Calculated properties

Calculations on the recoil ejection of H from the surface of pristine W(110) after an uptake of 21.2 H atoms nm⁻² (kick along the outward normal to the H atom, which has 2 H-W bonds to the surface and is outermost, 0.85 nm² cell at 0 K) with r²SCAN molecular dynamics (remark: not checked against measurements) yield an estimated residual outward kinetic energy of H after escape, for a recoil energy of 2.985 eV of 0.10 eV and an estimated residual outward kinetic energy of H after escape, for a recoil energy of 4.326 eV of 1.43 eV.

With r²SCAN molecular dynamics, we obtain for the recoil ejection of H from the surface of H/Si(100)-(2×1) (1 H per dimer atom) + HF (2.5 nm⁻²) (kick along the outward normal to the H atom, which has 1 H-Si bond to the surface and lies 0.31 Å below the highest atom, 1.18 nm² cell at 0 K) (remark: not checked against measurements) an estimated residual outward kinetic energy of H after escape, for a recoil energy of 3.707 eV of 0.09 eV and an estimated residual outward kinetic energy of H after escape, for a recoil energy of 5.215 eV of 1.65 eV.

With r²SCAN molecular dynamics, we obtain for the recoil ejection of H from the surface of rearranged form of amorphous HfO2 with F, then modified (added HF: 0.8 per nm²) (kick along the outward normal to the H atom, which has 1 H-O bond to the surface and lies 2.64 Å below the highest atom, 1.19 nm² cell at 0 K) (remark: not checked against measurements; a learned potential made the glass) an estimated residual outward kinetic energy of H after escape, for a recoil energy of 7.959 eV of 0.16 eV.